Calculated properties

RuAl₂ (Fddd, orthorhombic) was studied in r2SCAN, where its G_Hill equals 115.8 GPa, its aggregate Young's modulus Y (VRH) equals 287.8 GPa, its Poisson's ratio (Hill) equals 0.242, its longitudinal acoustic velocity (polycrystalline average) equals 7.382 km/s and its transverse elastic wave velocity in the polycrystal equals 4.305 km/s.